Computed values

At the RPBE level, V_Al-V_Y divacancy in Al3Y [P63/mmc, #194] (remark: the same calculation in r2SCAN missed its lab check on diffusion in compounds; a lower path may exist) shows a migration barrier (in the basal plane) of 2.19 eV, an activation energy of diffusion, formation plus migration (in the basal plane, stoichiometric crystal at 300 °C) of 5.16 eV, a migration barrier counted from the lowest metastable state on its path (in the basal plane) of 2.10 eV, a migration barrier (along c) of 1.55 eV, an activation energy of diffusion, formation plus migration (along c, stoichiometric crystal at 300 °C) of 4.53 eV and a migration barrier counted from the lowest metastable state on its path (along c) of 1.47 eV.

At the RPBE on r²SCAN geometries level, vacancy-assisted Ru migration in zirconium diboride (ZrB2) [P6/mmm, #191] (occupying the Zr lattice site, associated with a missing Zr atom) (remark: not checked against measurements; an upper bound; activation energies built on it missed their lab check) shows a migration barrier (within the (001) plane) of 4.95 eV, a upper bound on the migration barrier (in all three dimensions) of 7.35 eV and a top of the highest hop in which the guest moves (above the lowest guest-vacancy pair) of 3.80 eV.

According to HSE06 on r²SCAN geometries, vacancy-assisted Mo migration in tungsten carbide (WC) [P-6m2, #187] (occupying the W lattice site, associated with a missing W atom) (remark: not checked against measurements; a hybrid on so coarse a k-mesh is unreliable in a metal; activation energies built on it missed their lab check) has a migration barrier (within the (001) plane) of 4.20 eV.

According to PBEsol on r²SCAN geometries, Mo migration by the interstitial mechanism in Ta2N [P-31m] (remark: not checked against measurements; a lower, disordered structure isn't counted) has a migration barrier (within the (001) plane) of 0.78 eV, a migration barrier (in all three dimensions) of 0.99 eV and a solution energy at the highest saddle (against bulk Mo) of 9.12 eV.

According to DD-PBE0, diffusion of the pair of substitutional Ge and a vacancy on Si sites in bulk diamond-cubic Si (charge 0) (remark: not checked against measurements) has a migration barrier of 0.57 eV.

At the RPBE level, a monovacancy on the (321) surface of bcc molybdenum (surface reconstruction not considered) (remark: the same calculation in r2SCAN missed its lab check on pure metals' adatoms; a lower path may exist) shows a migration barrier (across [-111]) of 2.45 eV and an activation energy of diffusion, formation plus migration (across [-111]) of 2.95 eV.

According to DFT-r2SCAN, the Nb adatom on the Nb/Si-terminated (11-20) surface of C40 NbSi2 (non-reconstructed surface, lowest-γ termination) (remark: this method missed its lab check on pure metals' adatoms; a lower path may exist; uses lower magnetic states in which it wasn't relaxed; this ideal face wouldn't be stable in equilibrium) has a migration barrier (across [001]) of 2.50 eV, an activation energy of diffusion, formation plus migration (across [001], stoichiometric crystal at 300 °C) of 3.74 eV and a migration barrier counted from the lowest metastable state on its path (across [001]) of 1.68 eV.

At the optB86b-vdW on r²SCAN geometries level, vacancy-assisted Mn migration in copper dialuminide (CuAl2) [I4/mcm, #140] (occupying the Al lattice site, associated with a missing Al atom) (remark: not checked against measurements; an upper bound; activation energies built on it missed their lab check) shows a migration barrier (within the (110) plane) of 0.80 eV, a upper bound on the migration barrier (in all three dimensions) of 1.39 eV and a top of the highest hop in which the guest moves (above the lowest guest-vacancy pair) of 0.80 eV.

At the DFT-PBEsol level, interstitial O (O_i) diffusion in cubic zinc(II) sulfide (path: the lowest for long-range travel, charge -2) (remark: not checked against measurements) shows a migration barrier of 1.53 eV, a migration volume (positive if pressure raises the barrier) of -8.8 Å³, a slope of the migration barrier with tensile biaxial strain in the (001) plane (minimum over orientations) of 16 meV/%, a slope of the migration barrier with tensile biaxial strain in the (001) plane (maximum over orientations) of 44 meV/%, a slope of the migration barrier with tensile strain under uniaxial stress along [110] (minimum over orientations) of -24 meV/% and a slope of the migration barrier with tensile strain under uniaxial stress along [110] (maximum over orientations) of 69 meV/%.

According to RPBE, the Si vacancy in rhodium silicide (RhSi) [Pnma, #62] (remark: the same calculation in r2SCAN missed its lab check on diffusion in compounds) has a migration barrier (along a) of 1.57 eV, an activation energy of diffusion, formation plus migration (along a, stoichiometric crystal at 300 °C) of 3.53 eV, a migration barrier (along b) of 0.83 eV, an activation energy of diffusion, formation plus migration (along b, stoichiometric crystal at 300 °C) of 2.79 eV, a migration barrier (along c) of 1.57 eV and an activation energy of diffusion, formation plus migration (along c, stoichiometric crystal at 300 °C) of 3.53 eV.

According to DFT-HSE06, interstitial In (In_i) diffusion in zircon-type hafnium orthosilicate (path: the lowest for long-range travel along one line, charge +3) (remark: not checked against measurements) has a migration barrier of 0.31 eV.

According to DFT-r2SCAN, interstitial F (F_i) diffusion in 4H-silicon carbide (path: the lowest for long-range travel within one plane, charge -1) (remark: not checked against measurements) has a migration barrier of 2.36 eV.

According to DFT-r2SCAN, the Si vacancy in dihafnium silicide (Hf2Si) [I4/mcm, #140] (remark: this method missed its lab check on diffusion in compounds; a lower path may exist) has a migration barrier (in the basal plane) of 6.42 eV and an activation energy of diffusion, formation plus migration (in the basal plane, stoichiometric crystal at 300 °C) of 9.13 eV.

At the HSE06 on r²SCAN geometries level, interstitial Ru (Ru_i) diffusion in vanadium mononitride (VN) [P-6m2, #187] (remark: not checked against measurements; a lower path may be missing; a hybrid on so coarse a k-mesh is unreliable in a metal) shows a migration barrier (along [001]) of 1.21 eV.

At the RPBE level, Hf on Al's site paired with one Al vacancy in Al3Hf [I4/mmm] (D022 structure) (remark: the same calculation in r2SCAN missed its lab check on diffusion in compounds; its lowest form is Hf vacancy plus 2 × Hf on Al's site) shows a migration barrier (in the basal plane) of 1.66 eV, an activation energy of diffusion, formation plus migration (in the basal plane, stoichiometric crystal at 300 °C) of 3.97 eV, a saddle-point energy relative to the unreconstructed defect (in the basal plane) of 1.22 eV, a migration barrier (along c) of 1.92 eV, an activation energy of diffusion, formation plus migration (along c, stoichiometric crystal at 300 °C) of 4.23 eV and a migration barrier counted from the lowest metastable state on its path (along c) of 1.49 eV.

According to RPBE, Pt on Al's site paired with one Al vacancy in PtAl [P213] (remark: the same calculation in r2SCAN missed its lab check on diffusion in compounds) has a migration barrier of 1.13 eV and an activation energy of diffusion, formation plus migration (stoichiometric crystal at 300 °C) of 3.73 eV.